First-principles data

At the r2SCAN with semicore states level, an O atom (bonded to 1 In, 1 Ga and 1 Zn at 1.80 to 2.12 Å) in reduced-density amorphous InGaZnO4 (ρ = 5.53 g cm⁻³) (quenched sample no. 5, free of defects) (remark: such values missed their lab check; a learned potential made the glass; the sign means little, as η is near 1) shows a ¹⁷O QCC (C_Q) of -3.21 MHz. At the transition-state theory on CCSD(T)//PBE0-D3(BJ) level, the gas-phase reaction Ru(MeCp)(dmpd) + H2 → Ru(MeCp)H + Hdmpd (dmpd: 2,4-dimethylpentadienyl) (remark: not checked against measurements; the saddle lies below the separated products; oxidative addition wasn't searched) shows a log10 of the pseudo-first-order rate constant in s⁻¹ at 100 Pa of co-reactant and 200 °C of -20.0, a log10 of the pseudo-first-order rate constant in s⁻¹ at 100 Pa of co-reactant and 300 °C of -14.4 and a log10 of the pseudo-first-order rate constant in s⁻¹ at 100 Pa of co-reactant and 400 °C of -11.7.